Computed values

formula  case  theory  remark  initial-state O 1s binding-energy shift (relative to its element's mean in the defect-free film) [eV]  initial-state O 1s binding-energy shift (relative to the same atom without the defect) [eV]
amorphous InGaZnO4 of low density (4.75 g/cm³)  O atom (neighbours Zn at 2.05 Å (which has 4 O), In at 2.17 Å (5 O), In at 2.19 Å (3 O), In at 2.30 Å (6 O); 2.94 Å from the defect) at an O vacancy (charge 0; the missing O was bonded to 2 In and 1 Zn; nearest metals In at 1.8 Å, Zn at 2.2 Å, In at 2.5 Å, Ga at 3.3 Å and In at 3.6 Å)  r2SCAN  not checked against measurements; a learned potential made the glass; includes a lasting rearrangement of the glass; with the core hole its sign may differ  0.68  0.58
amorphous In-Ga-Zn-O (In:Ga:Zn = 2:1:1)  O atom (bonded to 2 In, 1 Ga and 1 Zn; to 3 In and 1 Zn without the defect; 2.68 Å from the defect) at an O vacancy holding one H (charge -1; as H on metal; the missing O was bonded to 3 In and 1 Zn; nearest metals Zn at 1.8 Å, In at 2.2 Å, In at 2.7 Å, In at 2.8 Å and In at 3.4 Å)  r2SCAN  not checked against measurements; a learned potential made the glass; it may ionize in a larger cell; metals trap two of the electrons, and in HSE06 such forms are almost never as stable as charge +1; without the cell's charged background, about 0.2 eV higher per unit of positive charge; with the core hole its sign may differ  -0.28  0.14